DFT results

| crystal | symmetry | system | method | remark | result |
|---|---|---|---|---|---|
| Ti3Cr3CN5 | P3m1 | Va_Cr^0 (site 1 of 3), 48 atoms per supercell, pure elements as reference | PBEsol | not the ground state; doubtful | defect formation energy 1.5 eV |
| NiAuSn4 | P4/mmm | - | PBEsol+DMFT | - | long-time d-shell moment in the paramagnet (maximum over sites) 0.035 μB; largest instantaneous d-electron local moment 0.953 μB; effective mass enhancement 1.074 |